With r2SCAN with semicore states, we obtain for an O atom (bonded to 1 In, 1 Ga and 1 Zn at 1.79 to 2.09 Å) in amorphous-phase InGaZnO₄ (defect-free, quenched sample 1) (remark: such values missed their lab check; a learned potential made the glass) a C_Q(¹⁷O) of 4.95 MHz.